DFT results

[r²SCAN+rVV10] orthorhombic Fr2Pd3US6 (Fmmm): other spins edge below the valence band top = 0.84 eV, other spins edge above the conduction band bottom = 0.31 eV
[r²SCAN] monoclinic SrPd2Sn2 (C2/m): width of hyperbolic range = 0.00 eV, mean interband ε2 from 800 to 2500 nm = 23
[HSE06] orthorhombic Ag(HF2)2 (Fddd): calculated least direct gap = 3.13 eV
[r²SCAN shifted to the HSE06 gap] orthorhombic Cu2C3N3H3I2 (Cmc2_1): refractive index at long wavelengths = 2.06, electronic permittivity = 4.26, refractive index at 589 nm = 2.27, birefringence at long wavelengths = 0.068, birefringence at 589 nm = 0.079, onset of direct absorption at 1 per μm = 2.25 eV